Simulation summary

With r2SCAN+rVV10, we obtain for CsRbSnO$_2$ (P2$_1$/m) an atomic volume of 25.8 Å³/atom.

Calculations on CuAlSeS (Pmm2) with an optimally tuned hybrid (PBE-based) yield a tuned fraction of short-range exact exchange of 26.5 % and a spatial spread of the Wannier orbital on which the hybrid functional is tuned of 3.83 Å².

With r2SCAN+rVV10, we obtain for Sr2Hg (I4/mmm) a magnetization M of 0.00 μ_B/atom.

Calculations on K$_5$Ti$_3$O$_6$F$_5$ (P2$_1$/m) with r2SCAN+rVV10 yield an ε$_s$ of 12.3.

Calculations on Yb$_2$ReOs$_3$ (P6$_3$/mmc) with PBEsol yield a volumetric mass density of 17.70 g/cm3 and a Fermi-level density of states of 1.50 per eV per atom.

Calculations on Pb$_3$Zn$_{17}$S$_{17}$ (P3m1) (wavelength: 555, thickness: 200) with r2SCAN, for the best-conducting or the mean polarisation (remark: above a zero of ε1 at 0.89 eV that is too damped to count) yield a lowest plasmon energy for the electric field along the most conductive direction or averaged over directions of 16.70 eV.

With r2SCAN, we obtain for ordered SrGeSe$_{0.5}$S$_{1.5}$ (Cc) a ΔE$_f$ of -1.37 eV per atom.

Calculations on Li$_3$Sn (Fm$\bar{3}$m) with r2SCAN yield an energy width ΔE of the transparent range above the lowest plasmon resonance of 0.72 eV, a hyperbolic window width ΔE of 0.00 eV, a chroma C* of 67, a CIELAB L* of 50, a CIELAB a* of 66 and a b* value of -13.